DFT results

Formula; Case; Theory; Remark; log10 of the HPL rate coefficient (cm³ molecule⁻¹ s⁻¹) on the triplet PES at 100 °C; log10 of the HPL rate coefficient (cm³ molecule⁻¹ s⁻¹) on the triplet PES at 200 °C; log10 of the HPL rate coefficient (cm³ molecule⁻¹ s⁻¹) on the triplet PES at 300 °C; log10 of the HPL rate coefficient (cm³ molecule⁻¹ s⁻¹) on the triplet PES at 400 °C
the gas-phase reaction CoCp(CO)2 + Si(OH)(OSiH3)3 → Co(OH)(CO)2 + Si(OSiH3)3(cyclo[CHCHCHCHCH]); "second reactant: a molecular model of a lone silanol; surface modeled: silica"; transition-state theory with Eckart tunneling on r2SCAN-D4//ωB97X-D3(BJ); "not checked against measurements; another of the model's groups binds in the highest saddle, which may lie too low; needs a change of spin, so may be far slower; another path, which needs no crossing of spins, may set the rate"; -45.6; -39.1; -35.2; -32.4